First-principles data

Formula & System & Theory & Remark & Initial-state In 1s binding energy relative to the average for indium in the defect-free film [eV] & Initial-state contribution to the In 1s binding energy shift, referenced to the same atom with no defect present [eV] \\
\hline
a-InGaZnO$_4$ & In atom (bonded to 7 O; to 6 O without the defect; 3.73 Å from the defect) at an O vacancy holding two H (charge 0; as two H on metals; the missing O was bonded to 1 In and 2 Ga; nearest metals Ga at 2.0 Å, Ga at 2.0 Å, In at 2.4 Å, Zn at 2.9 Å and Zn at 3.0 Å) & r2SCAN & not checked against measurements; a learned potential made the glass; with the core hole its sign may differ & 0.02 & -0.28 \\